| crystal | space group | theory | remark | result |
|---|---|---|---|---|
| wurtzite MgTe | - | PBE | - | arithmetic mean of the Voigt and Reuss shear moduli 11.83 GPa; VRH Young's modulus 32.06 GPa; stiffness matrix element C11 52.16 GPa; stiffness matrix element C12 32.24 GPa; stiffness matrix element C13 25.65 GPa |
| FeMnPd | #107 | MACE-MPA-0 (machine-learned potential) | doubtful: it relaxed to a cell whose proportions differ from the given one's by over 8% | arithmetic mean of the Voigt and Reuss shear moduli 52.60 GPa; VRH Young's modulus 136.3 GPa; maximum phonon frequency at Γ (simulation cell) 201.9 cm⁻¹ |
| pyrophanite (MnO₃Ti) | #148 | PBE | - | arithmetic mean of the Voigt and Reuss shear moduli 59.04 GPa; VRH Young's modulus 157.6 GPa; stiffness matrix element C11 288.4 GPa; stiffness matrix element C12 145.8 GPa; stiffness matrix element C13 93.59 GPa; stiffness matrix element C33 216.9 GPa |
| AuPt | #166 | EAM (force field) | - | arithmetic mean of the Voigt and Reuss shear moduli 45.51 GPa; VRH Young's modulus 125.7 GPa; stiffness matrix element C11 239.6 GPa; stiffness matrix element C12 130.4 GPa; stiffness matrix element C13 138.2 GPa; stiffness matrix element C33 295.5 GPa |